First-principles data

- NiPtSi(11$\bar{2}$0) (#156), 5.8 Å thin film: DFT (PBE) work function Φ 4.9 eV
- MoTaGe2Si2, (100) film, about 8 Å thick (on the ordered crystal's own axes), with Pd for the outermost Ge: DFT (PBEsol) work function Φ 4.5 eV
- GeBiSbSe$_4$ (#160), 2D form, thickness of 2 layers: HSEsol (remark: doubtful: the step to a band edge, which was taken from another method's bands, may not hold here) work function Φ 6.2 eV
- AlBa$_2$As, (010) slab, film thickness ~8 Å, plane indexed on the ordered lattice, Sn replacing the outermost Al atoms: DFT-LDA work function Φ 2.4 eV